Calculated properties

crystal & system & functional & remark & isotropic ⁷⁵As hyperfine coupling a [MHz] & axial ⁷⁵As hyperfine coupling b (A∥ = a + 2b) [MHz] \\
\hline
gallium(III) arsenide (GaAs) & $\mathrm{F_{As}}$ center, charge +1, spin 1/2, about Cs symmetry, nucleus: As with 4 Ga at 2.45 Å, 6.19 Å from the atom with the most spin, mean of 2 alike & r2SCAN on HSE06 geometries & this charge is never the stable one; the isotropic part lacks core polarization; in a test radical the isotropic part was over 25% off the all-electron value & 43.6 & 6.21 \\